B2 IrAl (#221), uniaxial strain ε = -1.5% along [001] by r2SCAN-L -> density of states within about 0.2 eV of the Fermi level 0.335 states/eV per atom, mean Fermi velocity 3.293 10⁵ m/s, energy relative to the unstrained cell 2.807 meV/atom, uniaxial stress, positive in tension -4.271 GPa
AlBNAs (Pmm2) by HSE06 -> density of states within about 0.2 eV of the Fermi level 0.174 states/eV per atom, mean Fermi velocity 8.953 10⁵ m/s, shear modulus (Hill average) 68.46 GPa, Young's modulus (Hill average) 177.0 GPa, Poisson's ratio (Hill average) 0.293, longitudinal speed of sound in a polycrystal 7.320 km/s
La5Ag (#123), +2% (110) biaxial strain by HSE12s -> density of states within about 0.2 eV of the Fermi level 1.433 states/eV per atom, energy relative to the unstrained cell 3.524 meV/atom, mean in-plane stress, positive in tension 0.773 GPa
TaAgAl (Imma) by PBEsol -> density of states within about 0.2 eV of the Fermi level 0.504 states/eV per atom, shear modulus (Hill average) 90.97 GPa, Young's modulus (Hill average) 231.6 GPa, Poisson's ratio (Hill average) 0.273, longitudinal speed of sound in a polycrystal 5.168 km/s, transverse speed of sound in a polycrystal 2.888 km/s
NbMoN (#129), +1% (001) biaxial strain by HSE06 -> density of states within about 0.2 eV of the Fermi level 0.268 states/eV per atom, energy relative to the unstrained cell 4.974 meV/atom, mean in-plane stress, positive in tension 6.657 GPa
NiCo5 (#10) by HISS (remark: doubtful: the cell isn't fully relaxed) -> density of states within about 0.2 eV of the Fermi level 0.103 states/eV per atom, spin polarisation near the Fermi level 86.89 %, largest spin moment on one atom 2.378 μB
hexagonal Mn3Ge (#194), +2.4% (11-20) biaxial strain by HSE06 -> density of states within about 0.2 eV of the Fermi level 0.535 states/eV per atom, spin polarisation near the Fermi level -51.76 %, largest spin moment on one atom 4.305 μB, energy relative to the unstrained cell 8.285 meV/atom, mean in-plane stress, positive in tension 3.168 GPa [measured: unstrained Mn3Ge (hexagonal, P63/mmc): ordered moment = 2 μB (for Mn, neutron diffraction)]
WPt (#51) by BLYP -> density of states within about 0.2 eV of the Fermi level 0.660 states/eV per atom, mean Fermi velocity 4.042 10⁵ m/s
BaLaZn2Si2 (P-3m1) by r2SCAN -> density of states within about 0.2 eV of the Fermi level 0.530 states/eV per atom, Drude plasma energy (mean over directions) 2.408 eV, Drude plasma energy (in the basal plane) 2.836 eV, Drude plasma energy (along c) 1.146 eV, resistivity times mean free path, ρλ (mean over directions) 27.71 10⁻¹⁶ Ω m², resistivity times mean free path, ρλ (in the basal plane) 20.86 10⁻¹⁶ Ω m²
Nb8Hf (I4/mmm), on the lattice of Nb8V by HSE06 -> density of states within about 0.2 eV of the Fermi level 1.092 states/eV per atom
Sc4In2O (#139) by r2SCAN+rVV10 -> density of states within about 0.2 eV of the Fermi level 0.466 states/eV per atom
LaNiO3 (#74), [010], [001] shear strain component = +2.25% by optB88-vdW -> density of states within about 0.2 eV of the Fermi level 0.312 states/eV per atom
TaHfW3 (I4mm), on the lattice of TaNbW3 by r2SCAN -> density of states within about 0.2 eV of the Fermi level 0.791 states/eV per atom, Drude plasma energy (mean over directions) 6.762 eV, Drude plasma energy (in the basal plane) 7.313 eV, resistivity times mean free path, ρλ (mean over directions) 6.967 10⁻¹⁶ Ω m², resistivity times mean free path, ρλ (in the basal plane) 5.916 10⁻¹⁶ Ω m², resistivity times mean free path, ρλ (along c) 10.81 10⁻¹⁶ Ω m²
Li5CdCu4 (#65) by HSE06 -> density of states within about 0.2 eV of the Fermi level 0.248 states/eV per atom
Zr4GaSi (#97) by LDA -> density of states within about 0.2 eV of the Fermi level 0.784 states/eV per atom
Y3Te2Se (#164) by LDA (VWN) -> density of states within about 0.2 eV of the Fermi level 0.627 states/eV per atom
MgScAuPt (#99) by PBEsol -> density of states within about 0.2 eV of the Fermi level 0.448 states/eV per atom, mean Fermi velocity 6.820 10⁵ m/s, shear modulus (Hill average) 39.07 GPa, Young's modulus (Hill average) 105.1 GPa, elastic constant C11 140.2 GPa, elastic constant C12 105.7 GPa
Re3S3Se2Te (#156) by TASK -> density of states within about 0.2 eV of the Fermi level 0.510 states/eV per atom, spin polarisation near the Fermi level 80.95 %, largest spin moment on one atom 1.068 μB
Cu3PTe4 (P-43m) by vdW-DF3-opt1 -> density of states within about 0.2 eV of the Fermi level 0.418 states/eV per atom
WRh (#51) by HSE06 -> density of states within about 0.2 eV of the Fermi level 0.591 states/eV per atom, mean Fermi velocity 5.942 10⁵ m/s
ScAg2Ga (#123), at the lattice parameters of ScPd2Ga by HSE12 (remark: doubtful: the k-mesh, or the interpolation on it, may be too coarse) -> density of states within about 0.2 eV of the Fermi level 0.334 states/eV per atom, mean Fermi velocity 6.323 10⁵ m/s
Ge3Si2C (#119), +0.5% (001) biaxial strain by LDA -> density of states within about 0.2 eV of the Fermi level 0.039 states/eV per atom
V4CrNi (#123) by HSEsol -> density of states within about 0.2 eV of the Fermi level 0.772 states/eV per atom
ScTiN (P-6m2) by r2SCAN (remark: doubtful: the average over energy may be far from the value at the Fermi level itself, and can even change the other way) -> density of states within about 0.2 eV of the Fermi level 0.411 states/eV per atom
Ta4Au (#87), (110) in-plane biaxial strain of +2%, no out-of-plane cell relaxation by PBEsol -> density of states within about 0.2 eV of the Fermi level 0.890 states/eV per atom, energy relative to the unstrained cell 19.41 meV/atom, mean in-plane stress, positive in tension 8.409 GPa
Ni4Zn3Al (#139), 7.5 GPa by WC -> density of states within about 0.2 eV of the Fermi level 0.366 states/eV per atom
α′-Ag3In (Pm-3m) by WC -> density of states within about 0.2 eV of the Fermi level 0.307 states/eV per atom, mean Fermi velocity 11.97 10⁵ m/s
LiAgZnIn (#216) by rMGGAC -> density of states within about 0.2 eV of the Fermi level 0.235 states/eV per atom, mean Fermi velocity 12.93 10⁵ m/s
AlInGa2N2As2 (#6), +3% (001) biaxial strain by PBEsol+D3(BJ) -> density of states within about 0.2 eV of the Fermi level 0.025 states/eV per atom
AgAu (#51) by PBEsol -> density of states within about 0.2 eV of the Fermi level 0.251 states/eV per atom, mean Fermi velocity 12.02 10⁵ m/s, shear modulus (Hill average) 36.32 GPa, Young's modulus (Hill average) 100.6 GPa, Poisson's ratio (Hill average) 0.385, longitudinal speed of sound in a polycrystal 3.583 km/s
Ga2Al2N3P (#156), +1.6% (0001) biaxial strain by LAK -> density of states within about 0.2 eV of the Fermi level 0.020 states/eV per atom, energy relative to the unstrained cell 6.561 meV/atom, mean in-plane stress, positive in tension 4.981 GPa
LiSeS7 (#8) by HSE12 -> density of states within about 0.2 eV of the Fermi level 0.224 states/eV per atom